Calculated properties

Within r2SCAN, SiC (space group P63mc) (wurtzite, (0001)[1-100] shear, all other stress components relaxed) is found to have a length of the most stretched Si–C bond at 17.5% shear strain of 1.925 angstrom, a length of the most stretched Si–C bond at 21% shear strain of 1.940 angstrom, a length of the most stretched Si–C bond at 24.5% shear strain of 1.958 angstrom, a length of the most stretched Si–C bond at 28% shear strain of 1.983 angstrom, a length of the most stretched Si–C bond at 31.5% shear strain of 2.030 angstrom and a length of the most stretched Si–C bond at 33.2% shear strain of 2.064 angstrom.